Computed values

- Y2RuB10 (Pbam, no. 55): r2SCAN meta-GGA calculated band gap 0.0 eV